Formula  Space group  Case  Theory  Result
RuCo3Si4  R3  -  PBEsol  lattice constant a 6.319 Å; lattice constant c 7.797 Å; density 7.210 g/cm³; mean distance to the nearest neighbour 2.307 Å; shortest distance from Ru to its first shell of neighbours 2.365 Å; longest distance from Ru to its first shell of neighbours 2.787 Å
TiVFe2  P4/mmm  +1.2% uniaxial strain along [001]  PBEsol  net moment 0.17 μB/atom
PbZnSSe  Pmm2  -  r²SCAN  energy of formation -0.58 eV/atom
ordered InTe0.25S0.75  -  sheet, biaxially strained in plane by +3%  PBE  energy relative to the unstrained cell 9.657 meV/atom; mean in-plane stress, positive in tension 0.879 N/m
RuNiAl4  R-3m  +3% (10-10) biaxial strain  PBEsol  density of states within about 0.2 eV of the Fermi level 0.542 states/eV per atom; energy relative to the unstrained cell 14.79 meV/atom; mean in-plane stress, positive in tension 4.980 GPa
FeCoPd  I4mm  -  LDA  net moment 1.60 μB/atom
LiAgTa2O6  R32  -  PBEsol  energy of formation -2.40 eV/atom
TiNi4Al  F-43m  -  r²SCAN  volume 11.9 Å³/atom